Calculated properties

At the PBEsol level, Pb at the As position (PbAs) in U3As4 (#220) (on 1 of 16 sublattice sites) shows a cell parameter a of 8.410 Å, an avg. dopant–NN distance (9 neighbors) of 3.071 Å and a relative variation of the volume per atom of 1.577 %.
At the PBEsol level, a neutral Si vacancy (VSi) (site 2 of 2) in ordered Ti5Ge1.5Si1.5 (#38) (32-atom cell, μi = μi(pure element)) shows a defect formation energy of 4.27 eV.
At the HISS level, a (010) slab of Ba2AgIn2 (#12) (5.2 Å slab) shows an average DOS within approximately ±0.2 eV of the Fermi level of 0.669 states/eV per atom.
At the PBEsol level, MnAu3 (#194) (remark: not the ground state) shows a formation enthalpy of -0.02 eV/atom.